DFT results

Within rev-vdW-DF2, a S substitutional on Te (S_{Te}) in 2H-molybdenum(IV) telluride (site fraction 1/16) is found to have a substitution energy of -0.99 eV.
Within MACE-MPA-0 (machine-learned potential), La substituting for Ca in 6R-CaSi2 in R-3m (1 in 8) is found to have a substitution energy of -0.39 eV.
Within PET-MAD-S 1.6 (machine-learned potential), a Pd substitutional on Pt (Pd_{Pt}) in PtCoSi2 in Pmn21 (site fraction 1/8) is found to have a substitution energy of 0.50 eV.
Within PBE+D3(BJ), a substitutional Sb atom (Sb_{Se}) in elemental selenium (Se) in P3121 (site fraction 1/27) is found to have a substitution energy of 0.01 eV.
An In substitutional on Ga (In_{Ga}) (site 1 of 4) in Ga6AsSb5 in Pmm2 (site fraction 1/12) was studied in PBEsol, where its substitution energy equals 0.21 eV.
A Ti substitutional on Hf (Ti_{Hf}) in NbHfC2 in Pmmm (+0.8% (100) biaxial strain ({110} of the parent cubic lattice), 1 out of 8 replaced) was studied in r2SCAN (remark: doubtful: it includes the strain energy of another functional's geometry), where its substitution energy equals 0.44 eV.
Within SevenNet-l3i5 (machine-learned potential), a N substitutional on S (N_{S}) in Zn2Mg2SSe3 in P3m1 (site fraction 1/4) is found to have a substitution energy of 2.70 eV.
Al substituting for Ga in Co3GaSnS2 in R-3m (1 in 4) was studied in SevenNet-l3i5+D3(BJ) (machine-learned potential), where its substitution energy equals -0.44 eV.
Within TPSS, a Pb substitutional on Ag (Pb_{Ag}) in chalcopyrite silver indium disulfide in I-42d (site fraction 1/8) (remark: doubtful: it includes the strain energy of another functional's geometry) is found to have a substitution energy of 0.56 eV.
Within PBEsol, a Si substitutional on Al (Si_{Al}) in C15 Al2Ca (site fraction 1/16) is found to have a substitution energy of -0.12 eV.
Within PBEsol, a Si substitutional on Ge (Si_{Ge}) in ilmenite-type zinc metagermanate in R-3 (site fraction 1/8) (remark: doubtful) is found to have a substitution energy of -2.70 eV.
A Sn substitutional on P (Sn_{P}) (site 4 of 6) in GaInP2 in Pm (site fraction 1/12) was studied in PET-OMat-S (machine-learned potential), where its substitution energy equals 1.86 eV.
Within PBEsol, a S substitutional on Sb (S_{Sb}) in Ca3NSb in Pm-3m (site fraction 1/7) is found to have a substitution energy of 0.06 eV.
A Pb substitutional on In (Pb_{In}) in spinel cadmium indium oxide in Fd-3m (site fraction 1/8) was studied in PET-OMat-S (machine-learned potential), where its substitution energy equals 2.06 eV.
An Al substitutional on Si (Al_{Si}) (site 1 of 2) in AuPt3La2Si4 in C2 (site fraction 1/12) was studied in PBEsol, where its substitution energy equals -0.15 eV.
Within PBE, Ti substituting for Mn in AlB2-type MnB2 in P6/mmm (1 in 8) is found to have a substitution energy of -1.63 eV.
Within MACE-MPA-0 (machine-learned potential), a Sn substitutional on Ge (Sn_{Ge}) in Al3Pd4Ge in R3 (site fraction 1/4) is found to have a substitution energy of 0.15 eV.
Within SCAN, Cl substituting for B in YB2C2 in C2/m (1 in 12) (remark: doubtful: it includes the strain energy of another functional's geometry) is found to have a substitution energy of 5.06 eV.
A Zn substitutional on Tl (Zn_{Tl}) in BiTl2SbTe4 in P-1 (site fraction 1/8) was studied in PW91 (remark: doubtful: it includes the strain energy of another functional's geometry), where its substitution energy equals 1.31 eV.
C substituting for N (next to 1 Ti and 5 Zr) in Zr3TiN4 in P4/mmm (1 in 16) was studied in LDA (remark: doubtful: it includes the strain energy of another functional's geometry), where its substitution energy equals 2.47 eV.
Within BLYP, P substituting for Se in a sheet of HfSeTe (1 in 12) (remark: doubtful: it includes the strain energy of another functional's geometry) is found to have a substitution energy of 1.10 eV.
Within rev-vdW-DF2, a Ti substitutional on Nb (Ti_{Nb}) in columbium carbide (NbC) in I4/mmm (doped at 1 in 16, biaxially strained by -0.8% in the (001) plane) (remark: doubtful: it includes the strain energy of another functional's geometry) is found to have a substitution energy of -0.95 eV.
Within PBE, Mo substituting for V in sulvanite Cu3VS4 in P-43m (1 in 4) is found to have a substitution energy of 1.97 eV.
An As substitutional on C (As_{C}) (next to 4 Mo) in MoSiC2 in P3m1 (site fraction 1/16) was studied in PET-OMat-S (machine-learned potential), where its substitution energy equals 0.60 eV.